Crystal, Space group, Method, Remark, Highest optical phonon frequency at Γ [cm⁻¹]
RbErZnTe3, "Cmcm, #63", r²SCAN+rVV10, without LO-TO splitting, 190
Cu2SnF8, "C2/m, #12", r2SCAN, without LO-TO splitting, 608
Mg6ZrS8, Fm-3m, r2SCAN, without LO-TO splitting, 360
CuInGeS4, I-4, r2SCAN, without LO-TO splitting, 382
Tm2O2S, "P-3m1, #164", r2SCAN, without LO-TO splitting, 495
K2MnNb6Cl18, "R-3, #148", r²SCAN+U, without LO-TO splitting, 369
LaIrO4, "P2_1/c, #14", r2SCAN, has imaginary modes; without LO-TO splitting, 689
rhombohedral BiI3, -, r²SCAN+rVV10, without LO-TO splitting, 139